We ran DFT (r2SCAN) on an O atom (bonded to 1 In, 2 Ga and 1 Zn; 2.93 Å from the defect) at an O vacancy holding two H (charge 0; as two H on metals; the missing O was bonded to 1 In and 2 Ga; nearest metals Ga at 1.6 Å, In at 2.2 Å, Ga at 2.5 Å, Zn at 2.9 Å and Ga at 3.6 Å) in amorphous InGaZnO4 of low density (5.53 g/cm³) (remark: not checked against measurements; a learned potential made the glass; with the core hole its sign may differ) and found that its initial-state O 1s binding-energy shift (relative to its element's mean in the defect-free film) is 0.22 eV and its initial-state O 1s binding-energy shift (relative to the same atom without the defect) is -0.17 eV.